{"compound": "amorphous SiO2 with 4.1 F per nm²", "system": "ligand transfer F* + SiCl4 → Cl* + SiFCl3, which hands Cl to a top Si atom (originally bonded to 3 O and 1 F), 1.45 nm² cell", "method": "HSE06-D3(BJ)//r2SCAN+rVV10", "remark": "r2SCAN+rVV10 missed its lab check on barriers; one patch of a glass that a learned potential made", "energy barrier from the adsorbed state [eV]": 2.22, "E_TS relative to the separated reactants [eV]": 1.57, "reverse activation energy from the adsorbed products [eV]": 1.73, "overall barrier including desorption (largest rise from any state to a later one) [eV]": 2.22}
{"compound": "β-Si3N4(0001) with 6.0 OH and 6.0 NH per nm², carrying the product of Mo(CO)6 → Mo(CO)5* + CO", "system": "reaction Mo(CO)5* + H2 → Mo(CO)4(H2)* + CO, 1.50 nm² cell", "method": "HSE06-D3(BJ)//r2SCAN+rVV10", "remark": "not checked against measurements; the ligand could probably leave far faster unaided; the slab has a lower form", "reaction barrier from the adsorbed state [eV]": 1.19, "apparent activation energy relative to the separated reactants [eV]": 1.09}
{"compound": "Si(100)-(2×1), with one Cl on each dimer atom", "system": "reaction Cl* + PH2(tBu) → PH(tBu)* + HCl (PH2(tBu) = (tert-butyl)phosphine), 1.18 nm² cell", "method": "r2SCAN+rVV10", "remark": "this method missed its lab check on barriers; a higher saddle may lie on the way; the saddle may be that of another motion", "reaction barrier from the adsorbed state [eV]": 1.08, "apparent activation energy relative to the separated reactants [eV]": 0.79}
{"compound": "a-Al2O3 (7.2 OH/nm²)", "system": "reaction O-H* + Ru(chd)(CO)3 → O-Ru(CO)3(chd·H)* (Ru(chd)(CO)3 = tricarbonyl(1,3-cyclohexadiene)ruthenium), 1.11 nm² cell", "method": "rev-vdW-DF2//r2SCAN+rVV10", "remark": "r2SCAN+rVV10 missed its lab check on barriers; a lower path may exist; one patch of a glass that a learned potential made; the slab has a lower form", "reaction barrier from the adsorbed state [eV]": 1.94, "apparent activation energy relative to the separated reactants [eV]": 1.15}